Calculated properties

At the r²SCAN level, the (213) surface of Li2BeSiO4 (I-4) shows a surface energy σ of 1.37 J/m2. At the r²SCAN level, Ca₃Mg₂Cu₂Sb₄(10-11) (P-3m1, trigonal) shows a surface energy σ of 0.63 J/m2. At the HSE06 level, TlCu₂TaTe₄ (C2, monoclinic) shows a calculated E_gap of 1.54 eV. According to r²SCAN+rVV10, Tl₂Hg₂ZnS₄ (C2/c, monoclinic) has a mass density of 7.50 g/cm³, an energy above the convex hull of competing phases of 26 meV/atom and a cohesive energy E_c of 2.69 eV atom⁻¹. According to r²SCAN, Zr₃Zn₃N (Fd-3m, cubic) has a magnetization M of 0.00 Bohr magnetons per atom. According to r²SCAN with independent particles and HSE06's gap, where absorption reaches 1 per μm, GaN₃ (P-43m, cubic) has a photon energy at α = 1 × 10⁴ cm⁻¹ of 4.42 eV. According to r²SCAN, SrPbLuTaO₆ (P2₁, monoclinic) has a G-modulus of 70 GPa and a Young's modulus E of 176 GPa. According to anisotropic Eliashberg theory in r²SCAN, Ti₂Cu₂Be₁₅ (R-3m, rhombohedral) has a T_c (anisotropic Eliashberg, r2SCAN) of 0.0 K.